We ran r²SCAN on MnBeS2 (I-42d, No. 122) (remark: doubtful: two programs disagree under PBEsol) and found that its effective mass of electrons is 2.00 m0.
We ran r2SCAN+D3(BJ) on Al2Ga4P3As3 (Pm, No. 6) (+2.4% uniaxial strain along [100]) and found that its effective mass of electrons is 0.21 m0.
When Na3AlF6 (I4/mmm) (at 20 GPa) is calculated with r²SCAN, the effective mass of electrons is 0.60 m0.
When HfSeCl2 (R3m) is calculated with GLLB-SC, the effective mass of electrons is 0.71 m0.
When K5CsSb2 (P3m1, No. 156) is calculated with HSE, the effective mass of electrons is 0.16 m0.
When Rb2MoOCl5 (I4mm) (+1% biaxial strain in the (110) plane) is calculated with GGA-PBEsol (remark: doubtful), the effective mass of electrons is 1.68 m0.
When AuYTe2 (P-3m1, No. 164) is calculated with TASK, the effective mass of electrons is 0.34 m0.
When SrCsCO3F (P-6m2, No. 187) (-3% biaxial strain in the (11-20) plane, other dimensions held) is calculated with GGA-PBEsol, the effective mass of electrons is 0.51 m0.
When Nb2SrO6 (P-31m, No. 162) (-1.6% biaxial strain in the (0001) plane) is calculated with vdW-DF2, the effective mass of electrons is 1.45 m0.
We ran r2SCAN+D3(BJ) on C6Br6 (P21/c, No. 14) and found that its effective mass of electrons is 0.74 m0.
When La2MgSiO6 (R-3, No. 148) (-3.6% biaxial strain in the (0001) plane) is calculated with GGA-PBEsol, the effective mass of electrons is 0.60 m0.
We ran r2SCAN+rVV10 on Sn2SeTe (Cm, No. 8) (-0.5% uniaxial strain along [100]) and found that its effective mass of electrons is 0.17 m0.